Computed values

Task: estimate the r2SCAN+rVV10 with HSE06 band edges result for 1L-BiITe/1L-PtSeS.
Answer: ΔE_c (BiITe relative to PtSeS) -0.143 eV